First-principles data

bare Ru(0001), bis(ethylcyclopentadienyl)ruthenium adsorbed on a full inhibitor layer of ethanol (bound by EtOH → C2H5O* + ½ H2; 5.7 per nm²), less one molecule per cell,, 1.57 nm² cell, gas at 10 Pa; transition-state theory on rev-vdW-DF2//r2SCAN+rVV10 (remark: not checked against measurements; with estimated vibrations); log10 of the equilibrium fractional coverage by the intact molecule at 250 °C, ignoring reactions: -9.4
bare W(110), MoCl5 adsorbed on a full inhibitor layer of aniline (bound by aniline → C6H6N* + ½ H2; 2.0 per nm²), less one molecule per cell,, 1.48 nm² cell, gas at 10 Pa; transition-state theory on optB88-vdW//r2SCAN+rVV10 (remark: not checked against measurements; with estimated vibrations); log10 of the equilibrium fractional coverage by the intact molecule at 400 °C, ignoring reactions: 0.0
Cu2O(100) model of the Cu native oxide, with 5.6 bridging OH sites per nm², MoOF4 adsorbed, 1.43 nm² supercell, gas pressure 10 Pa; transition-state theory on HSE06-D3(BJ)//r2SCAN+rVV10 (remark: not checked against measurements; an electron probably moves on adsorption); log10 of the equilibrium fractional coverage by the intact molecule at 250 °C, ignoring reactions: -0.1
a-Si3N4 with 4.3 NH2/nm² and 4.3 NH/nm², Mo(CO)6 adsorbed on a full inhibitor layer of butanoic acid (bound by nPrCOOH + NH2* → C4H7O2* + NH3; 4.3 per nm²), less one molecule per cell,, 1.16 nm² supercell, gas pressure 10 Pa; transition-state theory on rev-vdW-DF2//r2SCAN+rVV10 (remark: not checked against measurements; one patch of a glass that a learned potential made; the slab has a lower form; with estimated vibrations); log10 of the equilibrium fractional coverage by the intact molecule at 250 °C, ignoring reactions: -8.2
AlN(0001) with every outermost Al atom capped, 75% by NH2 and 25% by NH3, (1-ethyl-1,4-cyclohexadiene)(ethylbenzene)ruthenium adsorbed, 1.00 nm² supercell, gas pressure 10 Pa; transition-state theory on optB88-vdW//r2SCAN+rVV10 (remark: not checked against measurements; crowded by its periodic images; the polar slab has an unscreened field); log10 of the equilibrium fractional coverage by the intact molecule at 250 °C, ignoring reactions: -3.8
amorphous HfO2 with 6.7 OH per nm², H2O adsorbed on a full inhibitor layer of hexanethiol (bound by HexSH + OH* → C6H13S* + H2O; 4.2 per nm²), 1.19 nm² cell, gas at 10 Pa; transition-state theory on HSE06-D3(BJ)//r2SCAN+rVV10 (remark: r2SCAN+rVV10 missed its lab check on layers' densities and losses; one patch of a glass that a learned potential made); log10 of the equilibrium fractional coverage by the intact molecule at 250 °C, ignoring reactions: -6.4
bare TiN(100), (2,4-dimethylpentadienyl)(ethylcyclopentadienyl)ruthenium adsorbed on a full inhibitor layer of bis(dimethylamino)dimethylsilane (bound by SiMe2(NMe2)2 → SiC4H12N* + C2H6N*; 1.1 per nm²), less one molecule per cell,, 1.78 nm² cell, gas at 10 Pa; transition-state theory on optB88-vdW//r2SCAN+rVV10 (remark: not checked against measurements; its electronic state is in doubt; with estimated vibrations); log10 of the equilibrium fractional coverage by the intact molecule at 250 °C, ignoring reactions: -3.4
amorphous Al2O3 surface bearing 7.2 OH groups per nm², MoO2Cl2 adsorbed on a full inhibitor layer of CF3COOH (bound by CF3COOH + OH* → C2O2F3* + H2O; 3.6 per nm²), 1.11 nm² supercell, gas pressure 10 Pa; transition-state theory on r2SCAN+rVV10 (remark: not checked against measurements; one patch of a glass that a learned potential made; the slab has a lower form; with estimated vibrations); log10 of the equilibrium fractional coverage by the intact molecule at 400 °C, ignoring reactions: -7.8